Simulation summary

Fe5GeB2 (space group I4/mcm) was studied in DFT-r2SCAN, where its elongation of the equilibrium crystal habit equals 1, its flatness of the minimum-surface-energy crystal shape equals 1.13, its percentage area of the main crystallographic form in the equilibrium habit equals 34 %, its average surface energy of the equilibrium crystal shape equals 2.07 J m⁻², its formation energy E_f of 5 nm NPs equals 0.007 eV atom⁻¹ and its Wulff shape sphericity Ψ equals 0.96. Within r2SCAN+rVV10, the (1 3 1) surface of Y3AlSe6 (space group Cmc21) is found to have a γ_surf of 0.7 J m⁻². Within DFT-r2SCAN, the (1 3 0) surface of KPtGe2 (space group Cmcm) is found to have a γ_surf of 0.5 J m⁻². Ag2HfF6 (space group P-62m) was studied in DFT-r2SCAN, where its bulk modulus K equals 89 GPa. Ti6Ni16Si7 (space group Fm-3m) was studied in DFT-PBEsol, where its total magnetic moment per atom equals 0.0 Bohr magnetons per atom. pyroxene-type BiGaO3 was studied in DFT-r2SCAN, where its shear modulus μ equals 44 GPa and its modulus of elasticity equals 114 GPa. Within DFT-HSE06, Na2CdF4 (space group Pbam) is found to have a calculated minimum vertical gap between the valence and conduction bands of 6.21 eV and a calculated electronic band gap E_g with SOC included of 6.11 eV. Within DFT-PBEsol, the (102) surface of MgAl2GeN4 (space group I-42m) is found to have a γ_surf of 2.2 J m⁻². Within r2SCAN+U, Na2MnO3 (space group C2/m) is found to have a ΔE_f of -1.9 eV atom⁻¹. Within the study of doping limits (r2SCAN, against HSE06's band edges), Mg4ZnSe5 (space group R3m) is found to have an n-type doping limit (E_CBM − E_F) of -0.214 eV. LaGa2 (space group P6/mmm) was studied in DFT-PBEsol, where its total magnetic moment per atom equals 0.0 Bohr magnetons per atom. Within DFT-r2SCAN, the (11-20) surface of YGa2 (space group P6/mmm) is found to have a work function φ of 4.3 eV. Pt6Cu5As (space group Immm) was studied in DFT-r2SCAN, where its ΔE_f equals -0.2 eV atom⁻¹. Within DFT-r2SCAN, YAu2 (space group I4/mmm) is found to have a bulk modulus K of 108 GPa. Y4C7 (space group P21/c) was studied in DFT-r2SCAN, where its surface energy γ of the lowest-energy face in its most stable termination equals 0.92 J m⁻². Within DFT-PBEsol, CeFe6Ga6 (space group Immm) is found to have a common logarithm of the Kondo scale T_K in K of 3.6, a P(4f⁰) for Ce (Kondo model) of 37 %, a binding energy of the bare Ce 4f level relative to the Fermi level of 1.1 eV and a mean hybridisation ⟨Δ_4f⟩ from −3 to 0 eV relative to E_F of 160 meV. In28Ga3BO48 (space group P-1) was studied in G0W0 with spin-orbit coupling, where its calculated band gap equals 2.8 eV. Within DFT-r2SCAN, the (0 1 0) surface of V5SiC2 (space group Cmcm) is found to have a work function φ of 4.5 eV. The (1 1 -2) surface of CuNi3O6 (space group P-1) was studied in DFT-r2SCAN, where its γ_surf equals 1.1 J m⁻². Sr2CoSi2O7 (space group P-421m) was studied in DFT-r2SCAN, where its ΔE_f equals -2.9 eV atom⁻¹. Within HSE06, as a correction to r2SCAN+rVV10, the (1 1 0) surface of chalcopyrite lithium gallium telluride (space group I-42d) is found to have an IP (HSE06) of 5.85 eV and an E_vac − E_CBM (HSE06, most stable face) of 3.43 eV. Ag4GaIr3(SO4)8 (space group P-1) was studied in r2SCANh, where its V/N equals 12 Å3/atom. Sc2MnOs3 (space group P63/mmc) was studied in DFT-r2SCAN, where its shear modulus μ equals 61 GPa and its modulus of elasticity equals 165 GPa. Within DFT (LDA), MnP-type iridium monosilicide (space group Pnma) is found to have a shear modulus μ of 92 GPa and a modulus of elasticity of 244 GPa.